Calculated properties

When the (100) face of Zr₄NiS₈ (C2/m) (slab thickness = 4.2 Å) is calculated with HSE06, the work function is 4.87 eV.